* Ca2Ir2InGe3 (calcium iridium indium germanide) [No. 8]: r2SCAN formation energy per atom -0.60 eV atom⁻¹
* AsB2Nb3 [No. 194]: r2SCAN formation energy per atom -0.74 eV atom⁻¹
* Ca3Ru intermetallic [No. 63]: r²SCAN+rVV10 formation energy per atom 0.15 eV atom⁻¹
* Sr2CaPd4Zn3 [P-4m2]: r2SCAN formation energy per atom -0.58 eV atom⁻¹
* C28H10F10 [No. 2]: r²SCAN+rVV10 formation energy per atom -0.28 eV atom⁻¹
* Sc3Au [Pnma]: r2SCAN formation energy per atom -0.51 eV atom⁻¹
* URuGa5 intermetallic [No. 123]: r2SCAN formation energy per atom -0.44 eV atom⁻¹
* CrGd2H2N2 [No. 139]: r2SCAN formation energy per atom -1.13 eV atom⁻¹
* C14 Cr2Ti: r2SCAN formation energy per atom 0.10 eV atom⁻¹
* Y4Mg3Ag10 intermetallic [No. 64]: r2SCAN formation energy per atom -0.30 eV atom⁻¹
* ordered Pd7Sb0.5As0.5 [No. 38]: r2SCAN formation energy per atom -0.16 eV atom⁻¹
* Tl4Pm3ErS8 (thallium promethium erbium sulfide) [No. 166]: r²SCAN+rVV10 formation energy per atom -1.70 eV atom⁻¹
* MnIr6Ga5 intermetallic [No. 71]: r2SCAN formation energy per atom -0.48 eV atom⁻¹
* double perovskite Ba2O6SbSc: r2SCAN formation energy per atom -2.95 eV atom⁻¹
* Ti2PdPt9 intermetallic [No. 123]: r2SCAN formation energy per atom -0.67 eV atom⁻¹
* Na2TcH9 [P-62m]: r2SCAN formation energy per atom -0.23 eV atom⁻¹
* Zr5Fe2Au intermetallic [No. 140]: r2SCAN formation energy per atom -0.16 eV atom⁻¹
* Ba2Pt4Sn3Ge [P-4m2]: r2SCAN formation energy per atom -0.82 eV atom⁻¹
* Sc5In2Si2 (scandium indium silicide) [No. 64]: r2SCAN formation energy per atom -0.65 eV atom⁻¹
* Ba3CaSn2O9 (barium calcium tin oxide) [No. 164]: r2SCAN formation energy per atom -2.37 eV atom⁻¹
* CaNi4P2 [R-3m]: r2SCAN formation energy per atom -0.66 eV atom⁻¹
* AsCo2NiO6 [No. 146]: r²SCAN+U formation energy per atom -1.34 eV atom⁻¹
* Cl7IrTe7 [No. 2]: r²SCAN+rVV10 formation energy per atom -0.58 eV atom⁻¹
* HgOs2F11 [C2/m]: r2SCAN formation energy per atom -1.83 eV atom⁻¹
* AsBa6I3Po2 [No. 12]: r²SCAN+rVV10 formation energy per atom -1.75 eV atom⁻¹
* Y3Fe2Sn4 intermetallic [No. 2]: r2SCAN formation energy per atom -0.51 eV atom⁻¹
* Ba2Sr2Pt intermetallic [No. 12]: r²SCAN+rVV10 formation energy per atom -0.42 eV atom⁻¹
* ordered Cs1.5Rb0.5TeO3 [No. 164]: r²SCAN+rVV10 formation energy per atom -1.67 eV atom⁻¹
* BaCo8P4 (barium cobalt phosphide) [No. 87]: r2SCAN formation energy per atom -0.46 eV atom⁻¹
* Na4Ce3YS8 (sodium cerium yttrium sulfide) [No. 166]: r2SCAN formation energy per atom -2.10 eV atom⁻¹
* V2MnSi [Ama2]: r2SCAN formation energy per atom -0.47 eV atom⁻¹
* Nb6VSn [Cmmm]: r2SCAN formation energy per atom -0.07 eV atom⁻¹